Simulation summary

Formula, Space group, Case, Method, Remark, Result
GaInP2, P3m1, -, PET-OMAD-S (machine-learned potential), -, single-crystal elastic constant C44 29.53 GPa
SeTeW, -, "two-dimensional structure, +3% biaxial strain in its plane", HSE06, -, calculated Eg (direct) 1.425 eV
MgS2SeZn2, Imm2, -, PBEsol, -, K0 67 GPa
SnAl2GeO6, R3, "+2.4% biaxial strain in the (0001) plane, other dimensions held", PBEsol, doubtful, direction-averaged hole mass mh (harmonic mean) 1.675 m₀